Calculated properties

At the optB88-vdW//r2SCAN+rVV10 level, the reaction O-H* + Ru(EtCp)2 → O-Ru(EtCp)* + EtCpH (Ru(EtCp)2 = bis(ethylcyclopentadienyl)ruthenium) at a full inhibitor layer of butyl(dimethylamino)dimethylsilane (bound by SiMe2(nBu)(NMe2) + H* → SiC6H15* + C2H7N; 2.1 per nm²), less one molecule per cell, on a-SiO2 (4.1 OH/nm²) (cell footprint 1.45 nm²) (remark: not checked against measurements; an unconfirmed saddle; one patch of a glass that a learned potential made; the slab has a lower form) shows an E_TS − E(separated reactants) of 0.50 eV and an activation energy from the adsorbed state of 1.90 eV.